AlLiTe₂ in I4/mcm by r2SCAN => volume per atom 27.6 Å³ per atom
CaIr2SiGe in I4mm by r2SCAN => mass density 10.10 g/cc, average nearest-neighbor distance 2.546 angstrom, lattice parameter a 4.120 angstrom, cell length c 10.17 angstrom, average nearest-neighbor distance at the 4-coordinate Ir site 2.419 angstrom